Computed values

SrZnGa2Sn in Imm2, neutral vacancy on the Ga sublattice (5-fold site), 25-atom supercell, referenced to the pure elements / HSE06 (remark: doubtful: it includes the strain energy of another functional's geometry) / formation energy: 1.08 eV
YAuIn in P31m, neutral Au-on-In antisite, 27-atom cell, from the pure elements / r2SCAN / formation energy: 0.04 eV
Sr2PtPd3Si4 in C222, neutral vacancy on the Pd sublattice (4-fold site), 30-atom supercell, referenced to the pure elements / SG4 (remark: doubtful: it includes the strain energy of another functional's geometry) / formation energy: 2.12 eV
ordered Hf0.75Zr0.25S0.5Se1.5 in P3m1, neutral antisite Se on the S sublattice (site 2 of 2), 36-atom supercell, referenced to the pure elements / r2SCAN+D3(BJ) / formation energy: 0.49 eV
ordered Ge1.5Si5.5C in P1, neutral vacancy on the Si sublattice (site 9 of 11), 32-atom supercell, referenced to the pure elements / LDA (remark: doubtful: it includes the strain energy of another functional's geometry) / formation energy: 1.91 eV
YSc5AlN7 in Cm, neutral Y-on-Sc antisite (site 4 of 5), 28-atom cell, from the pure elements / r2SCAN+rVV10 (remark: doubtful: it includes the strain energy of another functional's geometry) / formation energy: 0.88 eV
ordered Sc0.625In0.375N in Pmmm, neutral vacancy on the In sublattice (site 3 of 3), 32-atom supercell, referenced to the pure elements / PBEsol (remark: doubtful) / formation energy: 4.49 eV
InGa2AsSb2 in Pm, neutral vacancy on the As sublattice (next to 4 Ga), 24-atom supercell, referenced to the pure elements / BEEF-vdW (remark: doubtful: it includes the strain energy of another functional's geometry) / formation energy: 2.17 eV
Ta3VN4 in P-6m2, neutral antisite vanadium on the Ta sublattice (site 2 of 2), 32-atom supercell, referenced to the pure elements / r2SCAN / formation energy: 0.10 eV
TiIrSi in P31m, neutral vacancy on the Si sublattice (next to 6 Ir and 3 Ti), 27-atom supercell, referenced to the pure elements / PBEsol / formation energy: 2.58 eV
ordered Ga0.5Al1.5BP3 in C2, neutral Cu interstitial, 36-atom supercell, referenced to the pure elements / r2SCAN (remark: doubtful) / formation energy: 2.22 eV
ZnCrPO5 in P-1, neutral Zn vacancy, 32-atom cell, from the pure elements / HSE06 (remark: doubtful: it includes the strain energy of another functional's geometry) / formation energy: 4.40 eV